First-principles data

Mo₃WSSe₇ (P3m1, #156) by GFN1-xTB (tight binding) (remark: doubtful: it relaxed to a cell whose proportions differ from the given one's by over 8%) => mean atomic volume 19.5 Å3/atom
SnNi₅ (Cmmm, #65) by DFT (PBEsol) => mean atomic volume 11.7 Å3/atom
CuYOS (R3̄m, #166) by GAM => mean atomic volume 16.1 Å3/atom
Ta₈SiGe₃ (P422, #89) by r2SCAN meta-GGA => mean atomic volume 16.6 Å3/atom
Ge₅Si₃C₂ (R3m, #160) by DFT-LDA => mean atomic volume 16.7 Å3/atom
TaHf₃N₄ (Pmm2, #25), +0.75% uniaxial strain along [100] by r2SCAN+D3(BJ)-ATM => mean atomic volume 11.3 Å3/atom
AuBSe2 (I-42d) by WC => mean atomic volume 18.9 Å3/atom
LiRbSe (P4/nmm, #129) by HSE06 hybrid DFT => mean atomic volume 26.6 Å3/atom